| crystal | symmetry | case | functional | result | measured |
|---|---|---|---|---|---|
| 10H-carborundum | P3m1, #156 | +1% uniaxial strain along [0001], other dimensions held | DFT (r2SCAN) | softest optical mode frequency at q = 0 (negative if unstable) 93.40 cm⁻¹; average high-frequency dielectric constant 6.643; directionally averaged long-wavelength refractive index 2.577; refractive index difference ne − no 0.057 | unstrained SiC (phase not stated): electronic permittivity = 6.7 (approximate), size of the birefringence = 0.043 (visible); unstrained SiC (α, 6H, P63mc): refractive index = 2.67 |
| BaSc2Mg | Fm-3m | - | vdW-DF3-opt2 | softest optical mode frequency at q = 0 (negative if unstable) 99.25 cm⁻¹ | - |
| trigonal Cs3RbNa2P2 | P3m1, #156 | - | DFT (PBEsol) | softest optical mode frequency at q = 0 (negative if unstable) 30.10 cm⁻¹ | - |
| Mn6N | P-31m | +0.8% biaxial strain in the (0001) plane | DFT (r2SCAN) | softest optical mode frequency at q = 0 (negative if unstable) 175.8 cm⁻¹ | - |